Relaxed structures from a DFT study of Re on Zr's site in HfZrO4 (P21)

They can include metastable forms and reference structures, such as a clean host or a free molecule. Learned potentials proposed many of the starting structures, and made any amorphous part.

A periodic cell (Hf16O64ReZr15, charge -4, net moment 1 μB), relaxed in HSE06:
96
Lattice="-0.0046 0 10.5321 10.0993 0 5.2652 -0.0023 10.1551 5.266" pbc="T T T"
O 2.118 0.147 1.992
O 2.978 3.144 3.355
O 0.107 1.292 3.946
O 5.257 1.267 3.886
O 0.266 6.453 3.87
O 0.144 3.867 4.182
O 7.871 0.694 4.542
O 2.896 5.786 4.539
O 2.888 0.725 4.591
Hf 3.887 2.533 5.091
Hf 1.13 0.136 5.399
Hf 1.189 5.146 5.444
O 7.155 3.204 5.918
O 2.111 8.137 5.873
O 2.189 3.29 5.957
O 9.827 1.196 6.409
O 4.843 1.25 6.498
O 4.849 6.331 6.47
O 4.865 3.805 6.671
O 7.21 0.716 7.204
O 2.142 0.778 7.212
O 2.155 5.754 7.217
O 7.236 5.799 7.158
Zr 6.257 2.541 7.717
Zr 1.174 2.608 7.746
Zr 6.237 7.573 7.748
Zr 1.205 7.684 7.717
Zr 3.839 0.028 8.075
Zr 8.994 0.096 8.051
Zr 3.872 5.075 8.068
Zr 9.066 5.078 8.062
Zr 3.84 10.074 8.141
O 2.926 3.207 8.586
O 7.933 3.266 8.597
O 7.922 8.343 8.591
O 2.93 8.152 8.656
O 0.16 1.323 9.108
O 5.217 1.275 9.129
O 5.239 6.318 9.104
O 0.148 6.44 9.082
O 5.274 3.803 9.306
O 0.236 3.851 9.292
O 0.202 8.94 9.302
O 5.206 8.849 9.389
O 7.848 0.753 9.828
O 2.896 5.67 9.819
O 7.943 5.852 9.816
O 2.853 0.729 9.867
Hf 3.899 2.531 10.36
Hf 8.913 2.535 10.353
Hf 8.94 7.648 10.355
Hf 3.737 7.474 10.506
Hf 6.279 5.08 10.676
Hf 6.196 10.121 10.72
Hf 1.156 0.012 10.762
Hf 1.201 5.022 10.871
O 2.198 3.166 11.213
O 7.218 3.261 11.25
O 7.24 8.345 11.234
O 2.163 8.565 11.199
O 5.02 6.344 11.691
O 9.909 6.37 11.736
O 4.82 1.252 11.772
O 9.864 1.343 11.8
O 4.848 3.807 11.91
O 9.874 8.869 11.93
O 9.92 3.855 11.956
O 4.859 8.864 12.017
O 2.512 6.339 12.164
O 7.189 0.728 12.463
O 7.281 5.785 12.46
Zr 1.177 7.744 12.939
Zr 6.194 2.565 13.017
Re 1.228 3.52 12.971
Zr 6.244 7.595 13.016
Zr 8.895 0.05 13.345
Zr 3.679 4.979 13.295
Zr 8.971 5.114 13.346
O 7.925 3.258 13.861
O 2.85 8.42 13.901
O 7.925 8.364 13.876
O 5.24 6.375 14.398
O 5.248 3.823 14.565
O 5.224 8.909 14.61
O 0.155 8.966 14.578
O 7.917 5.832 15.096
Hf 8.924 2.525 15.609
Hf 3.883 7.601 15.603
Hf 8.933 7.654 15.595
Hf 6.23 5.082 15.96
Hf 6.202 10.148 15.987
O 7.227 8.357 16.5
O 9.653 3.84 17.009
O 9.955 6.452 17.028
O 4.851 8.847 17.231
O 9.879 8.975 17.173

A periodic cell (Hf16O64ReZr15, charge -5), relaxed in HSE06 with forces of up to 0.23 eV/Å left:
96
Lattice="-0.0046 0 10.5321 10.0993 0 5.2652 -0.0023 10.1551 5.266" pbc="T T T"
O 2.124 0.161 2
Re 1.236 3.544 2.482
O 2.992 2.991 3.35
O 5.276 1.265 3.894
O 0.255 6.473 3.855
O 0.111 1.303 3.953
O 0.065 3.874 4.22
O 2.91 0.675 4.622
O 7.882 0.695 4.55
O 2.962 5.812 4.574
Hf 3.9 2.516 5.098
Hf 1.129 0.134 5.403
Hf 1.22 5.107 5.355
O 7.155 3.203 5.916
O 2.185 3.267 5.929
O 2.133 8.161 5.867
O 9.818 1.208 6.418
O 4.851 1.248 6.506
O 4.853 6.345 6.487
O 4.861 3.812 6.664
O 7.232 5.805 7.15
O 7.213 0.716 7.213
O 2.138 0.777 7.218
O 2.154 5.741 7.197
Zr 6.245 2.548 7.718
Zr 1.167 2.616 7.745
Zr 1.213 7.667 7.69
Zr 6.247 7.57 7.753
Zr 3.844 0.031 8.076
Zr 8.999 0.099 8.053
Zr 3.864 5.081 8.057
Zr 9.071 5.056 8.064
Zr 3.841 10.086 8.151
O 2.928 3.2 8.567
O 7.915 3.25 8.6
O 2.932 8.142 8.647
O 7.928 8.359 8.587
O 0.143 6.457 9.045
O 0.163 1.334 9.112
O 5.222 1.286 9.134
O 5.23 6.323 9.094
O 5.266 3.812 9.3
O 0.232 3.862 9.285
O 0.206 8.946 9.303
O 5.208 8.851 9.394
O 7.854 0.74 9.833
O 2.904 5.646 9.828
O 7.917 5.871 9.807
O 2.87 0.701 9.863
Hf 3.875 2.534 10.362
Hf 8.888 2.526 10.375
Hf 8.953 7.645 10.352
Hf 3.736 7.469 10.501
Hf 6.204 0.006 10.73
Hf 6.26 5.092 10.671
Hf 6.208 10.117 10.728
Hf 1.161 0.035 10.773
Hf 1.22 4.993 10.919
O 2.135 3.054 11.172
O 7.26 8.361 11.233
O 2.162 8.559 11.199
O 7.192 3.268 11.252
O 5.048 6.389 11.665
O 9.925 6.361 11.697
O 4.818 1.263 11.778
O 9.862 1.34 11.805
O 4.801 3.825 11.897
O 9.886 8.873 11.93
O 9.915 3.842 11.964
O 4.865 8.874 12.021
O 2.506 6.344 12.158
O 7.191 0.75 12.466
O 7.285 5.784 12.457
Zr 1.172 7.754 12.937
Zr 6.161 2.595 13.019
Zr 6.242 7.588 13.018
Zr 3.512 4.895 13.319
Zr 8.985 5.119 13.329
Zr 8.892 0.062 13.35
O 7.908 3.261 13.861
O 2.864 8.41 13.889
O 7.931 8.364 13.87
O 5.334 6.42 14.459
O 5.22 3.833 14.568
O 5.223 8.939 14.612
O 0.163 8.983 14.583
O 7.948 5.813 15.103
Hf 8.925 2.542 15.606
Hf 3.912 7.616 15.604
Hf 8.939 7.646 15.587
Hf 6.228 5.1 15.947
O 7.233 8.364 16.496
O 9.66 3.858 17.006
O 9.965 6.457 17.014
O 4.866 8.86 17.241
O 9.878 8.981 17.175

A periodic cell (Hf16O64ReZr15, charge +3), relaxed in DD-RSH-CAM with forces of up to 0.31 eV/Å left:
96
Lattice="-0.0046 0 10.5321 10.0993 0 5.2652 -0.0023 10.1551 5.266" pbc="T T T"
O 2.113 0.951 1.978
Re 1.136 2.535 2.431
O 2.549 3.162 3.23
O 0.203 1.406 3.562
O 5.207 1.265 3.838
O 0.152 6.317 3.858
O 0.241 3.744 4.035
O 7.889 0.723 4.502
O 2.823 5.84 4.501
O 2.861 0.741 4.555
Hf 3.901 2.454 5.208
Hf 1.195 5.078 5.454
O 2.249 3.322 5.974
O 7.301 3.325 6.006
O 2.259 8.491 6.054
O 9.994 1.353 6.384
O 4.885 6.331 6.448
O 4.912 1.254 6.483
O 4.911 3.782 6.728
O 7.269 0.775 7.144
O 2.219 5.873 7.148
O 2.252 0.767 7.18
O 7.238 5.83 7.155
Zr 1.186 2.51 7.708
Zr 1.186 7.632 7.738
Zr 6.243 7.601 7.731
Zr 6.256 2.543 7.763
Zr 3.866 5.068 8.058
Zr 8.866 5.103 8.102
Zr 3.88 10.132 8.079
O 7.913 3.321 8.647
O 7.908 8.345 8.632
O 2.791 3.32 8.676
O 2.832 8.401 8.665
O 0.123 1.246 8.997
O 5.215 1.272 9.121
O 5.21 6.344 9.104
O 0.185 6.364 9.114
O 5.206 3.802 9.343
O 5.21 8.896 9.33
O 0.094 3.809 9.395
O 0.167 8.957 9.352
O 2.834 0.757 9.82
O 7.941 0.777 9.776
O 2.843 5.832 9.808
O 7.883 5.831 9.806
Hf 3.869 2.503 10.347
Hf 8.884 2.542 10.381
Hf 3.89 7.6 10.36
Hf 8.923 7.608 10.376
Hf 1.196 5.074 10.66
Hf 6.22 5.063 10.694
Hf 6.237 10.118 10.698
Hf 1.277 10.044 10.755
O 7.221 3.292 11.248
O 2.066 3.144 11.298
O 2.246 8.328 11.31
O 7.277 8.387 11.276
O 9.999 1.233 11.589
O 4.85 1.248 11.736
O 4.871 6.342 11.747
O 9.932 6.362 11.741
O 4.795 3.792 11.966
O 9.926 3.797 11.96
O 4.906 8.876 11.976
O 9.948 8.919 11.953
O 7.261 0.79 12.413
O 2.2 5.771 12.42
O 7.236 5.822 12.427
Zr 6.187 2.527 12.984
Zr 1.211 7.545 13.043
Zr 6.259 7.61 13.014
Zr 8.899 5.091 13.34
Zr 3.911 5.172 13.304
Zr 8.869 10.112 13.287
Zr 3.885 10.117 13.355
O 7.815 3.323 13.887
O 2.854 8.353 13.921
O 7.919 8.372 13.899
O 5.225 6.358 14.37
O 5.036 3.802 14.61
O 0.175 8.868 14.615
O 5.225 8.883 14.632
O 7.87 5.867 15.057
Hf 8.831 2.471 15.531
Hf 8.934 7.602 15.644
Hf 3.866 7.617 15.662
Hf 1.157 10.149 15.903
Hf 6.222 5.057 15.955
Hf 6.254 10.147 15.973
O 7.305 8.419 16.547
O 9.914 6.255 16.984
O 4.911 8.879 17.246
O 9.98 8.814 17.257
O 10.06 3.715 17.419
Zr 8.895 10.088 18.529

A periodic cell (Hf16O64ReZr15, charge +2, net moment 1 μB), relaxed in DD-RSH-CAM with forces of up to 0.19 eV/Å left:
96
Lattice="-0.0046 0 10.5321 10.0993 0 5.2652 -0.0023 10.1551 5.266" pbc="T T T"
O 2.114 0.917 1.988
Re 1.183 2.545 2.434
O 2.619 3.22 3.319
O 0.248 1.337 3.686
O 5.214 1.264 3.828
O 0.157 6.318 3.837
O 0.254 3.742 4.011
O 7.895 0.74 4.525
O 2.832 5.844 4.514
O 2.882 0.727 4.566
Hf 3.879 2.477 5.164
Hf 1.2 5.067 5.438
O 2.244 3.317 6.01
O 7.294 3.324 6.002
O 2.251 8.476 6.042
O 9.958 1.334 6.449
O 4.886 6.338 6.446
O 4.901 1.266 6.467
O 4.905 3.791 6.722
O 2.227 0.764 7.182
O 7.26 0.762 7.16
O 7.245 5.827 7.157
O 2.217 5.861 7.151
Zr 1.185 2.518 7.723
Zr 1.185 7.623 7.736
Zr 6.242 7.601 7.734
Zr 6.251 2.536 7.75
Zr 3.864 5.066 8.062
Zr 8.891 5.08 8.072
Zr 3.876 10.137 8.079
O 7.921 3.302 8.63
O 2.837 8.388 8.649
O 7.907 8.353 8.627
O 2.805 3.311 8.686
O 0.14 1.251 9.051
O 5.21 1.27 9.112
O 0.175 6.349 9.1
O 5.209 6.341 9.099
O 5.216 3.798 9.342
O 0.163 8.919 9.35
O 5.208 8.892 9.339
O 0.119 3.804 9.374
O 2.832 0.757 9.833
O 7.937 0.768 9.793
O 2.842 5.825 9.813
O 7.892 5.82 9.798
Hf 3.88 2.503 10.355
Hf 8.918 2.532 10.355
Hf 3.877 7.6 10.367
Hf 8.918 7.599 10.367
Hf 1.179 5.074 10.676
Hf 6.23 5.058 10.694
Hf 1.234 10.096 10.714
Hf 6.237 10.126 10.702
O 7.243 3.285 11.243
O 2.102 3.166 11.331
O 2.228 8.355 11.286
O 7.264 8.373 11.259
O 9.971 1.247 11.647
O 4.862 1.247 11.729
O 4.872 6.337 11.738
O 9.942 6.356 11.723
O 9.932 3.801 11.946
O 4.824 3.79 11.964
O 4.899 8.88 11.98
O 9.944 8.912 11.96
O 7.256 0.767 12.427
O 2.2 5.799 12.419
O 7.243 5.822 12.425
Zr 6.212 2.524 12.984
Zr 1.2 7.574 13.021
Zr 6.257 7.612 13.011
Zr 3.889 5.136 13.308
Zr 8.902 5.079 13.328
Zr 3.869 10.126 13.344
Zr 8.91 10.153 13.309
O 7.846 3.308 13.889
O 2.848 8.359 13.911
O 7.912 8.38 13.89
O 5.216 6.351 14.36
O 5.085 3.803 14.609
O 0.173 8.872 14.62
O 5.218 8.883 14.63
O 7.871 5.856 15.052
Hf 8.864 2.49 15.576
Hf 8.92 7.605 15.629
Hf 3.865 7.617 15.652
Hf 1.151 10.153 15.933
Hf 6.22 5.062 15.956
Hf 6.252 10.139 15.971
O 7.285 8.399 16.536
O 9.914 6.287 16.972
O 9.962 8.842 17.247
O 4.905 8.88 17.248
O 10.062 3.757 17.346
Zr 8.905 10.109 18.555

A periodic cell (Hf16O64ReZr15, charge +1, net moment 2 μB), relaxed in DD-RSH-CAM with forces of up to 0.28 eV/Å left:
96
Lattice="-0.0046 0 10.5321 10.0993 0 5.2652 -0.0023 10.1551 5.266" pbc="T T T"
O 2.17 0.92 1.937
Re 1.162 2.517 2.421
O 2.724 3.209 3.336
O 0.236 1.324 3.769
O 5.215 1.255 3.822
O 0.152 6.335 3.827
O 0.225 3.772 4.005
O 7.903 0.75 4.548
O 2.825 5.838 4.521
O 2.869 0.713 4.556
Hf 3.843 2.494 5.109
Hf 1.185 5.062 5.424
O 2.217 3.306 6.007
O 7.276 3.315 5.996
O 2.241 8.454 6.024
O 4.88 6.342 6.443
O 4.886 1.266 6.454
O 9.971 1.32 6.492
O 4.891 3.801 6.712
O 2.208 0.76 7.18
O 7.257 0.756 7.169
O 2.203 5.845 7.153
O 7.243 5.821 7.16
Zr 1.182 2.53 7.73
Zr 6.234 2.534 7.739
Zr 1.183 7.614 7.733
Zr 6.24 7.601 7.732
Zr 3.858 5.067 8.06
Zr 8.904 5.069 8.063
Zr 3.872 10.143 8.07
O 7.908 3.29 8.628
O 2.841 8.38 8.63
O 7.904 8.358 8.624
O 2.818 3.301 8.668
O 0.153 1.263 9.088
O 5.21 1.267 9.102
O 5.205 6.341 9.09
O 0.158 6.352 9.089
O 5.206 3.799 9.346
O 5.209 8.886 9.341
O 0.137 3.809 9.359
O 0.158 8.908 9.351
O 2.833 0.759 9.824
O 7.929 0.761 9.804
O 2.833 5.835 9.805
O 7.892 5.82 9.796
Hf 3.863 2.518 10.373
Hf 8.928 2.534 10.352
Hf 3.868 7.602 10.365
Hf 8.91 7.6 10.363
Hf 1.189 5.064 10.694
Hf 6.228 5.058 10.694
Hf 1.203 10.125 10.71
Hf 6.23 10.134 10.704
O 7.254 3.284 11.248
O 2.174 3.275 11.329
O 2.214 8.368 11.27
O 7.256 8.369 11.257
O 4.876 1.254 11.72
O 9.943 1.258 11.695
O 4.87 6.332 11.72
O 9.937 6.355 11.714
O 9.929 3.807 11.945
O 4.866 3.794 11.967
O 4.89 8.879 11.976
O 9.943 8.907 11.966
O 7.249 0.748 12.437
O 2.196 5.831 12.425
O 7.242 5.821 12.426
Zr 6.225 2.522 12.989
Zr 1.191 7.595 13.009
Zr 6.236 7.599 13.004
Zr 3.846 5.068 13.313
Zr 8.901 5.077 13.327
Zr 3.865 10.14 13.335
Zr 8.91 10.15 13.329
O 7.873 3.293 13.893
O 2.84 8.37 13.904
O 7.901 8.371 13.888
O 5.194 6.332 14.35
O 5.134 3.792 14.609
O 0.165 8.882 14.62
O 5.213 8.877 14.62
O 7.869 5.845 15.056
Hf 8.885 2.514 15.604
Hf 3.862 7.607 15.634
Hf 8.913 7.599 15.627
Hf 1.164 10.147 15.943
Hf 6.213 5.06 15.956
Hf 6.242 10.138 15.966
O 7.269 8.383 16.526
O 9.915 6.3 16.974
O 4.896 8.884 17.243
O 9.945 8.861 17.244
O 10.007 3.743 17.291
Zr 8.906 10.131 18.578

A periodic cell (Hf16O64ReZr15, net moment 3 μB), relaxed in DD-RSH-CAM with forces of up to 0.43 eV/Å left:
96
Lattice="-0.0046 0 10.5321 10.0993 0 5.2652 -0.0023 10.1551 5.266" pbc="T T T"
O 2.206 0.674 1.933
Re 1.243 2.379 2.26
O 2.748 3.233 3.312
O 0.199 1.364 3.745
O 5.228 1.255 3.825
O 0.15 6.388 3.831
O 2.868 0.717 4.549
O 7.899 0.762 4.544
O 2.819 5.822 4.539
Hf 3.813 2.509 5.078
Hf 1.19 0.004 5.422
Hf 1.151 5.073 5.452
O 2.192 3.301 5.994
O 7.256 3.313 5.99
O 2.205 8.358 5.981
O 4.87 1.27 6.445
O 9.985 1.279 6.427
O 4.87 6.34 6.446
O 4.872 3.81 6.701
O 2.196 0.749 7.172
O 7.259 0.768 7.158
O 2.18 5.837 7.195
O 7.224 5.811 7.175
Zr 1.184 2.534 7.748
Zr 6.22 2.546 7.726
Zr 1.177 7.621 7.738
Zr 6.249 7.58 7.743
Zr 8.918 0.02 8.062
Zr 3.841 5.071 8.063
Zr 8.919 5.053 8.101
Zr 3.907 10.113 8.081
O 2.844 3.285 8.636
O 7.856 3.285 8.63
O 2.855 8.338 8.623
O 7.89 8.394 8.624
O 0.149 1.274 9.079
O 5.215 1.264 9.094
O 5.18 6.343 9.09
O 0.156 6.361 9.111
O 5.212 3.808 9.34
O 0.161 8.924 9.336
O 0.133 3.817 9.401
O 5.21 8.875 9.36
O 10.076 3.95 9.522
O 7.915 0.739 9.8
O 2.841 0.755 9.808
O 2.824 5.809 9.832
O 7.836 5.896 9.796
Hf 3.893 2.521 10.349
Hf 8.901 2.549 10.374
Hf 3.848 7.59 10.371
Hf 8.9 7.617 10.363
Hf 1.158 5.066 10.732
Hf 6.217 5.076 10.699
Hf 6.228 10.146 10.705
O 2.196 3.242 11.25
O 7.244 3.319 11.269
O 2.195 8.381 11.251
O 7.248 8.383 11.267
O 4.877 1.253 11.717
O 9.939 1.274 11.69
O 4.867 6.339 11.721
O 9.903 6.357 11.732
O 4.859 3.794 11.959
O 4.882 8.881 11.978
O 9.935 8.902 11.957
O 9.938 3.806 12.064
O 7.249 0.773 12.423
O 2.183 5.845 12.436
O 7.231 5.825 12.443
Zr 6.217 2.539 12.998
Zr 1.168 7.619 12.997
Zr 6.23 7.601 13.008
Zr 8.902 0.002 13.31
Zr 3.808 5.04 13.325
Zr 8.897 5.083 13.345
Zr 3.858 10.144 13.318
O 7.864 3.301 13.912
O 2.834 8.374 13.893
O 7.899 8.375 13.888
O 5.181 6.329 14.35
O 5.147 3.794 14.605
O 0.153 8.897 14.595
O 5.209 8.877 14.615
O 7.864 5.858 15.075
Hf 8.887 2.533 15.626
Hf 3.861 7.585 15.618
Hf 8.912 7.619 15.626
Hf 1.19 10.099 15.919
Hf 6.207 5.063 15.962
Hf 6.24 10.13 15.963
O 7.26 8.377 16.529
O 9.903 6.341 16.989
O 4.898 8.869 17.241
O 9.927 8.889 17.225
O 9.981 3.799 17.327

A periodic cell (Hf16O64ReZr15, charge -1, net moment 2 μB), relaxed in DD-RSH-CAM:
96
Lattice="-0.0046 0 10.5321 10.0993 0 5.2652 -0.0023 10.1551 5.266" pbc="T T T"
O 2.17 0.525 1.995
Re 1.242 2.307 2.148
O 2.814 3.209 3.27
O 0.172 1.341 3.762
O 5.23 1.256 3.83
O 0.157 6.408 3.827
O 7.878 0.773 4.539
O 2.823 5.803 4.536
O 2.875 0.706 4.569
Hf 3.805 2.512 5.048
Hf 1.174 0.02 5.407
Hf 1.151 5.077 5.454
O 2.183 3.292 5.974
O 7.253 3.304 5.987
O 2.19 8.333 5.96
O 4.85 1.277 6.447
O 4.871 6.343 6.439
O 9.826 1.214 6.469
O 4.875 3.818 6.698
O 2.177 0.742 7.184
O 7.207 0.743 7.182
O 2.183 5.831 7.193
O 7.23 5.809 7.174
Zr 6.213 2.542 7.721
Zr 1.185 7.631 7.728
Zr 6.257 7.578 7.743
Zr 1.192 2.539 7.756
Zr 3.853 0 8.059
Zr 8.908 0.02 8.072
Zr 3.853 5.081 8.055
Zr 8.934 5.051 8.094
Zr 3.908 10.103 8.089
O 2.865 3.283 8.612
O 7.86 3.281 8.615
O 2.873 8.307 8.623
O 7.896 8.4 8.621
O 0.144 1.304 9.103
O 5.213 1.265 9.098
O 5.19 6.343 9.082
O 0.157 6.372 9.104
O 5.22 3.814 9.339
O 0.157 8.917 9.34
O 0.153 3.832 9.399
O 5.213 8.872 9.367
O 10.048 3.98 9.538
O 7.892 0.734 9.806
O 2.838 0.777 9.821
O 2.834 5.818 9.821
O 7.846 5.907 9.787
Hf 3.899 2.538 10.355
Hf 8.912 2.536 10.358
Hf 3.847 7.591 10.378
Hf 8.915 7.633 10.365
Hf 1.182 0.013 10.722
Hf 1.173 5.083 10.735
Hf 6.238 5.079 10.698
Hf 6.22 10.153 10.715
O 2.284 3.366 11.244
O 2.185 8.39 11.24
O 7.269 3.315 11.265
O 7.247 8.384 11.261
O 4.86 1.256 11.726
O 9.929 1.283 11.707
O 4.882 6.338 11.701
O 9.904 6.353 11.729
O 4.914 3.8 11.959
O 4.872 8.881 11.985
O 9.925 8.88 11.965
O 9.956 3.811 12.073
O 7.239 0.761 12.428
O 7.243 5.826 12.442
O 2.189 5.886 12.438
Zr 6.232 2.537 13.005
Zr 1.164 7.648 13
Zr 6.22 7.594 13.008
Zr 8.908 0.016 13.33
Zr 3.783 4.994 13.306
Zr 8.911 5.089 13.345
O 7.881 3.301 13.91
O 2.837 8.379 13.885
O 7.889 8.354 13.893
O 5.179 6.32 14.339
O 5.173 3.79 14.607
O 0.154 8.934 14.607
O 5.201 8.875 14.619
O 7.872 5.846 15.081
Hf 8.907 2.543 15.638
Hf 3.847 7.576 15.608
Hf 8.91 7.617 15.624
Hf 6.205 5.061 15.957
Hf 6.222 10.13 15.968
O 7.254 8.371 16.525
O 9.901 6.349 16.996
O 4.9 8.865 17.247
O 9.916 8.903 17.225
O 9.991 3.787 17.294

A periodic cell (Hf16O64ReZr15, charge -2, net moment 1 μB), relaxed in DD-RSH-CAM with forces of up to 0.13 eV/Å left:
96
Lattice="-0.0046 0 10.5321 10.0993 0 5.2652 -0.0023 10.1551 5.266" pbc="T T T"
Re 1.345 2.265 2.049
O 2.079 0.298 2.067
O 2.854 3.218 3.282
O 0.197 1.324 3.788
O 5.234 1.268 3.84
O 0.156 6.414 3.82
O 7.881 0.783 4.543
O 2.831 5.79 4.537
O 2.891 0.711 4.577
Hf 3.821 2.526 5.048
Hf 1.166 0.043 5.39
Hf 6.231 0.003 5.449
Hf 1.157 5.084 5.452
O 2.161 8.258 5.926
O 2.187 3.293 5.976
O 7.26 3.308 5.997
O 4.871 6.334 6.438
O 9.83 1.222 6.473
O 4.858 1.276 6.453
O 4.877 3.811 6.721
O 2.174 0.745 7.188
O 7.215 0.742 7.186
O 2.172 5.803 7.208
O 7.233 5.813 7.18
Zr 1.181 2.55 7.747
Zr 6.203 2.531 7.746
Zr 1.197 7.649 7.712
Zr 6.244 7.58 7.738
Zr 3.858 0 8.058
Zr 8.941 0.04 8.072
Zr 8.949 5.041 8.075
Zr 3.842 5.06 8.085
Zr 3.888 10.102 8.094
O 2.849 3.247 8.634
O 7.856 3.286 8.619
O 2.897 8.269 8.618
O 7.887 8.403 8.616
O 0.146 1.321 9.101
O 5.214 1.256 9.106
O 5.194 6.336 9.08
O 0.144 6.395 9.094
O 0.16 8.917 9.33
O 5.186 3.799 9.377
O 0.165 3.855 9.379
O 5.213 8.879 9.359
O 10.064 3.983 9.52
O 2.874 0.704 9.838
O 7.893 0.739 9.804
O 2.825 5.842 9.812
O 7.848 5.894 9.793
Hf 8.927 2.54 10.344
Hf 3.798 2.499 10.434
Hf 3.846 7.591 10.377
Hf 8.911 7.63 10.356
Hf 1.143 5.141 10.731
Hf 6.234 5.054 10.692
Hf 1.184 0.017 10.75
O 2.18 8.406 11.226
O 7.234 8.375 11.247
O 7.28 3.305 11.267
O 2.321 3.548 11.254
O 4.857 1.232 11.745
O 9.926 1.297 11.711
O 4.884 6.325 11.689
O 9.904 6.352 11.723
O 9.892 8.868 11.947
O 4.931 3.784 11.996
O 4.871 8.878 11.979
O 9.949 3.819 12.053
O 7.239 0.755 12.429
O 7.244 5.825 12.444
O 2.184 5.938 12.443
Zr 6.245 2.535 13.021
Zr 6.222 7.591 13.002
Zr 1.156 7.678 12.998
Zr 8.908 0.028 13.337
Zr 3.767 4.988 13.296
Zr 8.915 5.096 13.337
O 7.893 3.308 13.915
O 2.846 8.375 13.874
O 7.885 8.363 13.886
O 5.173 6.322 14.329
O 5.195 3.8 14.629
O 0.145 8.944 14.593
O 5.211 8.871 14.608
O 7.871 5.855 15.081
Hf 3.855 7.569 15.6
Hf 8.899 7.638 15.613
Hf 8.935 2.567 15.656
Hf 6.216 5.059 15.967
Hf 6.213 10.137 15.96
O 7.239 8.372 16.518
O 9.885 6.39 17.002
O 9.987 3.818 17.236
O 4.879 8.855 17.231
O 9.906 8.931 17.209

A periodic cell (Hf16O64ReZr15, charge -3), relaxed in DD-RSH-CAM with forces of up to 0.31 eV/Å left:
96
Lattice="-0.0046 0 10.5321 10.0993 0 5.2652 -0.0023 10.1551 5.266" pbc="T T T"
O 2.051 0.233 2.095
O 2.895 3.216 3.294
O 0.166 1.31 3.818
O 0.161 6.427 3.824
O 5.24 1.281 3.85
O 7.882 0.789 4.545
O 2.841 5.769 4.537
O 2.898 0.707 4.583
Hf 3.829 2.531 5.043
Hf 6.244 0.015 5.448
Hf 1.162 0.06 5.388
Hf 1.165 5.087 5.458
O 2.161 8.216 5.915
O 2.192 3.287 5.984
O 7.285 3.307 6.015
O 4.879 6.33 6.434
O 9.796 1.204 6.484
O 4.864 1.278 6.459
O 4.881 3.808 6.735
O 2.17 0.746 7.194
O 7.207 0.736 7.199
O 2.174 5.786 7.223
O 7.24 5.823 7.197
Zr 6.234 7.592 7.735
Zr 1.213 7.659 7.708
Zr 6.204 2.533 7.763
Zr 1.181 2.555 7.755
Zr 8.942 0.038 8.082
Zr 3.85 5.049 8.11
Zr 8.956 5.054 8.089
Zr 3.877 10.127 8.084
O 7.858 3.294 8.632
O 2.915 8.268 8.611
O 7.888 8.402 8.613
O 2.844 3.22 8.669
O 0.139 1.328 9.092
O 5.212 1.252 9.113
O 5.193 6.344 9.072
O 0.146 6.414 9.098
O 0.165 8.921 9.33
O 5.218 8.897 9.347
O 5.178 3.803 9.388
O 0.21 3.883 9.38
O 10.076 3.983 9.523
O 2.909 0.603 9.823
O 7.876 0.746 9.809
O 2.821 5.866 9.81
O 7.852 5.894 9.811
Hf 8.937 2.542 10.34
Hf 3.852 7.606 10.374
Hf 8.917 7.637 10.359
Hf 3.704 2.425 10.482
Hf 6.232 5.035 10.696
Hf 1.145 5.18 10.745
Hf 1.199 0.025 10.763
O 2.177 8.42 11.218
O 7.24 8.381 11.246
O 7.3 3.302 11.281
O 2.398 3.686 11.331
O 9.926 1.312 11.722
O 4.898 6.33 11.668
O 9.913 6.356 11.726
O 4.871 1.229 11.755
O 9.893 8.861 11.946
O 4.975 3.788 12.029
O 4.872 8.872 11.966
O 9.96 3.828 12.061
O 7.237 0.754 12.433
Re 1.394 2.226 12.411
O 7.255 5.827 12.456
O 2.179 5.992 12.452
Zr 6.272 2.546 13.046
Zr 6.22 7.585 12.998
Zr 1.153 7.712 13.004
Zr 8.902 0.041 13.345
Zr 3.742 4.966 13.268
Zr 8.925 5.103 13.343
Zr 3.866 10.152 13.31
O 7.926 3.32 13.929
O 2.864 8.357 13.857
O 7.889 8.356 13.884
O 5.172 6.316 14.315
O 5.221 3.802 14.646
O 5.227 8.865 14.595
O 0.14 8.958 14.586
O 7.881 5.859 15.095
Hf 3.863 7.558 15.584
Hf 8.896 7.653 15.614
Hf 9.021 2.582 15.691
Hf 6.234 5.046 15.981
Hf 6.202 10.145 15.958
O 7.233 8.375 16.518
O 9.884 6.424 17.013
O 9.983 3.859 17.25
O 4.867 8.856 17.219
O 9.898 8.954 17.199
